{"compound": "cubic dicopper selenide (Cu₂Se)", "space_group": "Pn3̄m, cubic", "system": "P = 4.5 GPa", "method": "DFT (PBEsol)", "remark": "doubtful", "hole conductivity effective mass (directional harmonic mean) [m0]": 0.554, "observed": "Cu2Se (phase not stated) at ambient pressure: hole mass = 0.5 m_e (300 K)"}
{"compound": "trigonal Zn₂Sc₂S₅ (zinc scandium sulfide)", "space_group": "P3̄m1, trigonal", "method": "DFT (r2SCAN)", "hole conductivity effective mass (directional harmonic mean) [m0]": 1.022}
{"compound": "LaYHf2O7", "space_group": "Imma", "method": "DFT (r2SCAN)", "remark": "doubtful", "hole conductivity effective mass (directional harmonic mean) [m0]": 0.783}
{"compound": "monoclinic Mo₄Se₃Te₅", "space_group": "Pm, monoclinic", "system": "-1% (001) biaxial strain", "method": "GLLB-SC", "remark": "doubtful", "hole conductivity effective mass (directional harmonic mean) [m0]": 1.596}
{"compound": "triclinic Zr₃Se₂S₄", "space_group": "P1̄, triclinic", "system": "+1% (001) biaxial strain", "method": "PBE+D3(BJ)", "hole conductivity effective mass (directional harmonic mean) [m0]": 0.529, "strain energy E_s [meV atom⁻¹]": 1.736, "half-trace of the in-plane stress tensor (compression negative) [GPa]": 1.437}
{"compound": "trigonal Hf₂TiO₆ (hafnium titanium oxide)", "space_group": "P3̄m1, trigonal", "method": "DFT (PBEsol)", "hole conductivity effective mass (directional harmonic mean) [m0]": 0.699}
{"compound": "Sn2GeSi3N8", "space_group": "Pm", "system": "-1% biaxial strain in the (001) plane", "method": "DFT (PBEsol)", "remark": "doubtful", "hole conductivity effective mass (directional harmonic mean) [m0]": 3.685}
{"compound": "monoclinic YSc₂InN₄ (yttrium scandium indium nitride)", "space_group": "P2/m, monoclinic", "system": "+3.6% (001) biaxial strain, out-of-plane dimension fixed", "method": "DFT (r2SCAN)", "hole conductivity effective mass (directional harmonic mean) [m0]": 0.420, "strain energy E_s [meV atom⁻¹]": 43.85, "half-trace of the in-plane stress tensor (compression negative) [GPa]": 14.72}
{"compound": "scheelite thorium orthogermanate", "system": "+1.5% (001) biaxial strain", "method": "r²SCAN+D3(BJ)", "remark": "doubtful", "hole conductivity effective mass (directional harmonic mean) [m0]": 1.732}
{"compound": "trigonal CdZn₂S₂Se", "space_group": "P3m1, trigonal", "system": "+2.4% (0001) biaxial strain", "method": "DFT (PBEsol)", "hole conductivity effective mass (directional harmonic mean) [m0]": 0.290, "strain energy E_s [meV atom⁻¹]": 8.290, "half-trace of the in-plane stress tensor (compression negative) [GPa]": 2.604}
{"compound": "rhombohedral ScInC₃N₆", "space_group": "R3c, rhombohedral", "method": "DFT-LDA", "hole conductivity effective mass (directional harmonic mean) [m0]": 1.257}
{"compound": "Ba2BiTaO6", "space_group": "R-3", "system": "+2% biaxial strain in the (0001) plane", "method": "DFT (PBEsol)", "remark": "doubtful", "hole conductivity effective mass (directional harmonic mean) [m0]": 0.435}
{"compound": "ZnSO4", "space_group": "F-43m", "method": "DFT (PBE)", "remark": "doubtful", "hole conductivity effective mass (directional harmonic mean) [m0]": 6.088}
{"compound": "GaAlN2", "space_group": "P3m1", "system": "+2.4% biaxial strain in the (0001) plane", "method": "DFT (PBEsol)", "hole conductivity effective mass (directional harmonic mean) [m0]": 0.557, "strain energy E_s [meV atom⁻¹]": 16.27, "half-trace of the in-plane stress tensor (compression negative) [GPa]": 9.703}
{"compound": "rhombohedral CsGeBr3", "space_group": "R3m", "system": "+2.25% shear strain between [0001] and [11-20]", "method": "r²SCAN+D3(BJ)", "hole conductivity effective mass (directional harmonic mean) [m0]": 0.064}
{"compound": "monoclinic YGa₅N₆ (yttrium gallium nitride)", "space_group": "Cm, monoclinic", "method": "DFT (PBEsol)", "hole conductivity effective mass (directional harmonic mean) [m0]": 1.415}
{"compound": "tetragonal LaAuTi₂O₆ (lanthanum gold titanium oxide)", "space_group": "P4/mmm, tetragonal", "method": "r²SCAN+D3(BJ)", "remark": "doubtful", "hole conductivity effective mass (directional harmonic mean) [m0]": 1.350}
{"compound": "3R-CuYO₂", "method": "GLLB-SC", "remark": "doubtful", "hole conductivity effective mass (directional harmonic mean) [m0]": 3.308}
{"compound": "Y2Ga2AlInN6", "space_group": "P1", "system": "+1.5% uniaxial strain along [001]", "method": "SCAN", "remark": "doubtful", "hole conductivity effective mass (directional harmonic mean) [m0]": 1.562}
{"compound": "cubic lutetium disilicate (Lu₂Si₂O₇)", "space_group": "Fd3̄m, cubic", "system": "uniaxial strain ∥ [110]: -0.5%", "method": "MS2", "remark": "doubtful", "hole conductivity effective mass (directional harmonic mean) [m0]": 1.332}
{"compound": "MgPb3Cd2O6", "space_group": "P4mm", "system": "at 3 GPa", "method": "DFT-LDA", "hole conductivity effective mass (directional harmonic mean) [m0]": 1.062}
{"compound": "orthorhombic W₃MoSe₈ (tungsten molybdenum selenide)", "space_group": "Pmm2, orthorhombic", "method": "rev-vdW-DF2", "remark": "doubtful", "hole conductivity effective mass (directional harmonic mean) [m0]": 0.937}
{"compound": "iridarsenite (IrAs2)", "space_group": "P21/c", "method": "WC", "hole conductivity effective mass (directional harmonic mean) [m0]": 0.490}
{"compound": "rhombohedral Cs₂ClBr", "space_group": "R3̄m, rhombohedral", "method": "TPSS", "remark": "doubtful", "hole conductivity effective mass (directional harmonic mean) [m0]": 2.646}